At the r2SCAN meta-GGA level, monoclinic SnTaF7 (P21/m) shows an effective mass of electrons of 7.80 m0.
According to r2SCAN meta-GGA, RaZr(PO4)2 (C2/m) has an effective mass of electrons of 2.00 m0.
According to r²SCAN+U, Cs2RbUCl6 (Pmmn) has an effective mass of electrons of 0.53 m0.
According to r2SCAN meta-GGA, trigonal TlGdMo2O8 (P-3m1) has an effective mass of electrons of 1.60 m0.
At the r2SCAN meta-GGA level, cubic Pb2NdAl3O8 (Pn-3m) shows an effective mass of electrons of 0.80 m0.
At the r²SCAN+rVV10 level, rhombohedral Rb2YGaCl6 (R-3) shows an effective mass of electrons of 1.10 m0.
At the r²SCAN+U level, monoclinic Mn3NbO8 (Cc) shows an effective mass of electrons of 8.90 m0.
At the r²SCAN+rVV10 level, monoclinic PdPaI6 (C2/m) shows an effective mass of electrons of 0.78 m0.
At the r2SCAN meta-GGA level, orthorhombic Sr5Al2F16 (Ccce) shows an effective mass of electrons of 0.59 m0.
According to r²SCAN+rVV10, monoclinic Au2In2SeS3 (C2) has an effective mass of electrons of 0.23 m0.
At the r2SCAN meta-GGA level, beta-Sr2SiO4 shows an effective mass of electrons of 0.45 m0.
At the r²SCAN+U level, orthorhombic KAlVF6 (Imma) shows an effective mass of electrons of 0.60 m0.
According to r²SCAN+rVV10, monoclinic C10H10Cl2N2 (C2/c) has an effective mass of electrons of 8.40 m0.
At the r2SCAN meta-GGA level, C-type InP3O9 (Cc) shows an effective mass of electrons of 0.59 m0.
According to r²SCAN+rVV10, monoclinic Na3Ho2SbSe6 (C2/m) has an effective mass of electrons of 0.85 m0.
According to r2SCAN meta-GGA, rhombohedral Rb2Sr(SeO3)2 (R-3m) has an effective mass of electrons of 2.00 m0.